Computed values

At the ωB97X-D3(BJ) level, the gas-phase ligand exchange AlF3 + In(CH3)3 → Al(CH3)F2 + In(CH3)2F shows a bond length r(Al–F) (reactant 1, reacting bond) of 1.64 angstrom, a MBO(Al–F) for the reacting bond in the first reactant of 1.15, a Hirshfeld partial charge on the Al atom of the first reactant of 0.86 e, a bond distance d(In–C) (reactant 2, reacting bond) of 2.15 angstrom, a Mayer bond order (MBO) of the reactive In–C bond in the second reactant of 1.03 and a Hirshfeld charge on In in the second reactant of 0.60 e.